An In atom (bonded to 5 O; 2.78 Å from the defect) at interstitial H (charge -1; as a hydroxyl; nearest metals Ga at 2.3 Å, In at 2.8 Å, In at 2.9 Å, In at 3.2 Å and In at 3.3 Å) in amorphous InGaZnO4 was studied in DFT (r2SCAN) (remark: not checked against measurements; a learned potential made the glass; it may ionize in a larger cell; metals trap two of the electrons, and in HSE06 such forms are almost never as stable as charge +1; without the cell's charged background, about 0.2 eV higher per unit of positive charge; with the core hole its sign may differ), where its initial-state contribution to the In 1s binding energy shift from the average over In atoms in the defect-free film equals -0.08 eV and its initial-state In 1s core-level shift (CLS) from the same atom's binding energy in the pristine structure equals 0.12 eV.